Calculated properties

At the DFT (r2SCAN) level, an indium substitutional on gallium (InGa) (site 2 of 2) in Ga<sub>2</sub>Al<sub>3</sub>BAs<sub>6</sub> (Pm) (on 1 of 4 sublattice sites) shows a unit cell dimension a of 6.830 Å, a b of 3.936 Å, a c-axis lattice parameter of 9.672 Å, an average distance from the impurity site to the 4 nearest atoms of 2.570 Å and an atomic volume change ΔΩ/Ω<sub>0</sub> of 2.036 %. At the DFT (PBEsol) level, a neutral silver interstitial (Ag<sub>i</sub>) in Ca<sub>3</sub>Pd<sub>7</sub>Ag<sub>2</sub> (C2/m) (36-site supercell, all Δμ = 0 relative to the elemental phases) (remark: doubtful: it relaxed to a cell whose proportions differ from the given one's by over 8%) shows a formation energy of 0.94 eV. According to DFT (r2SCAN), Si on the Al site in Al<sub>2</sub>GaInN<sub>4</sub> (No. 121) (1 of 8 replaced) has a ΔE<sub>sub</sub> of 2.21 eV. According to r2SCAN+D3(BJ), Ag<sub>2</sub>HPS<sub>4</sub> (P1) (remark: doubtful: it includes the strain energy of another functional's geometry) has a ΔE<sub>f</sub> of -0.28 eV per atom. At the DFT (PBEsol) level, RhCoPt<sub>2</sub> (R-3m) shows a density of states N(E) averaged over approximately E<sub>F</sub> ± 0.2 eV of 1.406 states/eV per atom, a Fermi velocity averaged over the Fermi surface of 3.402 10⁵ m/s, a spin polarisation near the Fermi level of -7.75 % and a max. atomic spin moment m<sub>s</sub> of 1.890 μ_B. According to DFT-LDA, SrS<sub>3</sub> (010) (Aea2) (12.1 Å thick) has a theoretical smallest valence-to-conduction band gap at the same k-point of 1.131 eV. According to PBEsol+DMFT, A15 Nb<sub>3</sub>Pb has a theoretical band gap of 0.00 eV. In experiments on it, the band gap is 0 eV (A15, a metal, no gap). According to BEEF-vdW, Ga<sub>5</sub>AlAs<sub>2</sub>Sb<sub>4</sub> (Pmm2) has a theoretical gap between the highest occupied and lowest unoccupied levels of 0.022 eV. At the DFT (r2SCAN) level, the neutral lanthanum vacancy (VLa) in LaRh<sub>2</sub>B<sub>2</sub>N (I4/mmm) (30-atom supercell) shows a density of states N(E) averaged over approximately E<sub>F</sub> ± 0.4 eV of 0.201 states/eV per atom. According to DFT (PBEsol), a neutral tantalum-on-tellurium antisite defect (Ta<sub>Te</sub>) (next to 3 Cu and 1 Ta) in Cu<sub>6</sub>TaVTe<sub>8</sub> (P-4m2) (32-atom supercell) has an average outward movement of the atoms coordinating the defect site of -0.177 Å and a largest displacement of a host atom of 0.226 Å. According to vdW-DF-cx, VMo<sub>4</sub>Ir<sub>5</sub> (P4/mmm) has a density of states N(E) averaged over approximately E<sub>F</sub> ± 0.2 eV of 0.703 states/eV per atom. According to DFT (PBEsol), Mg<sub>11</sub>MnB<sub>4</sub>N<sub>12</sub> (Cm) (near pair) (remark: doubtful: the reference from which the result counts may be unsound) has a pair association energy (negative favors association) of -0.968 eV. According to DFT (r2SCAN), Zr<sub>5</sub>FePt<sub>2</sub> (Pbam) has a ΔE<sub>f</sub> of -0.59 eV per atom. At the DFT (r2SCAN) level, an oxygen substitutional on fluorine (OF) in SrMnF<sub>6</sub> (R-3m) (on 1 of 24 sublattice sites) (remark: doubtful) shows a net μ<sub>spin</sub> per cell of 11 μ_B and a max. atomic spin moment m<sub>s</sub> of 2.563 μ_B. At the hybrid DFT (HSE06) level, BaMnPF (P4/nmm) shows a net magnetic moment μ of 1.25 μ_B/atom. According to PET-OMat-S (machine-learned potential), MgPb<sub>3</sub>S<sub>2</sub>Se<sub>2</sub> (10-10) (R-3m) (4.7 Å thick) has a specific surface energy of 0.18 J/m2. At the DD-r2SCANH level, SrLiAgO<sub>2</sub> (P-4m2) shows a theoretical band gap of 3.71 eV. According to r2SCAN+SOC, LaAu<sub>2</sub>Ag<sub>2</sub> (100) (I4/mmm) (10.0 Å thick) has a theoretical band gap of 0.00 eV. At the hybrid DFT (HSE06) level, the (100) surface of AgCu2Al4 (I4mm) (6.9 Å film) (remark: doubtful: the cell's symmetry or starting geometry may have kept it from a lower structure) shows a density of states N(E) averaged over approximately E<sub>F</sub> ± 0.2 eV of 0.284 states/eV per atom. According to revM06, K2Sb2STe2Se (P1) (remark: doubtful: it includes the strain energy of another functional's geometry) has a mixing enthalpy with respect to P1 K<sub>2</sub>Sb<sub>2</sub>SSe<sub>3</sub> and P1 K<sub>2</sub>Sb<sub>2</sub>STe<sub>3</sub> of 16.08 meV atom⁻¹. At the r2SCAN+rVV10 level, InGa<sub>5</sub>TeSe<sub>5</sub> (Cm) shows a volume per atom of 26.5 Å^3/atom. At the MS2 level, TiRhAs (110) (F-43m) (4.1 Å thick) shows an IP of 4.22 eV. At the HISS+SOC level, the (100) surface of CsRbH2Cl4 (I422) (14.3 Å film) shows an electron affinity of 1.27 eV. According to DFT (PBEsol), TaNbW<sub>2</sub> (Fm-3m) has an incompressibility of 256 GPa. At the DFT-LDA level, Bi<sub>2</sub>S<sub>2</sub>Se (100) (Immm) (12.2 Å thick) (remark: doubtful: the cells may differ in a second way, such as a distortion that only some of them made, so their differences needn't come from the stated change) shows a theoretical smallest valence-to-conduction band gap at the same k-point of 1.234 eV. According to hybrid DFT (HSE06), Cu<sub>7</sub>GaSi<sub>2</sub> (100) (I4/mmm) (7.9 Å thick) has a theoretical band gap of 0.00 eV. According to hybrid DFT (HSE06), Ga4SeSTe4 (Cm) has a volume per atom of 29.9 Å^3/atom. At the mBEEF level, the neutral manganese vacancy (VMn) in Nb<sub>2</sub>Mn<sub>3</sub>Ge (R-3m) (24-atom supercell) (remark: doubtful) shows a net μ<sub>spin</sub> per cell of 19.2 μ_B. According to HSE03, AlNbO<sub>4</sub> (001) (P2/c) (4.9 Å thick) (remark: doubtful: it includes the strain energy of another functional's geometry) has a specific surface energy of 1.20 J/m2. At the DFT (r2SCAN) level, a neutral Ni-on-Co antisite (next to 8 Co, 2 Cu and 2 Ni) in Co4NiCu (R3) (24-atom cell) shows an average outward movement of the atoms coordinating the defect site of 0.001 Å and a largest displacement of a host atom of 0.028 Å. According to DFT (PBEsol), BaRh<sub>2</sub>Zn<sub>2</sub> (I4/mmm) has a volume per atom of 19.5 Å^3/atom. At the BEEF-vdW level, TiRuAgAl (100) (I-4m2) (7.5 Å thick) (remark: doubtful: it includes the strain energy of another functional's geometry) shows a specific surface energy of 1.48 J/m2.